We ran ωB97X-D3(BJ) on the gas-phase oxidative addition Mo(EtCp)2 + H2O → MoH(EtCp)2(OH) and found that its Hirshfeld charge on the Mo in the first reactant is 0.36 e, its O-H distance (reacting bond in the second reactant) is 0.96 Å, its O-H Mayer bond order (reacting bond in the second reactant) is 1.00 and its Hirshfeld charge on the O in the second reactant is -0.33 e.